DFT results

methylated a-SiO<sub>2</sub> (SiOCH model) with 2.8 Si-CH<sub>3</sub> and 1.4 OH per nm², reaction O-H* + SiMe2(nBu)(NMe2) → O-SiMe2(nBu)* + HNMe2 (SiMe2(nBu)(NMe2) = butyl(dimethylamino)dimethylsilane), supercell area 1.45 nm², p<sub>gas</sub> = 10 Pa
functional: transition-state theory on optB88-vdW//r2SCAN+rVV10
remark: r2SCAN+rVV10 missed its lab check on sticking probabilities; one patch of a glass that a learned potential made; the slab may have a lower form
activation energy for reaction out of the adsorbed state from the Arrhenius equation at 250 °C: 0.60 eV
log10 k<sub>fwd</sub> (k<sub>fwd</sub> in s⁻¹, adsorbed reactant) at 250 °C: 5.7
log10 of the reverse rate constant in s⁻¹ at 250 °C: -0.2
log10 of the reactive sticking coefficient at 250 °C: -1.7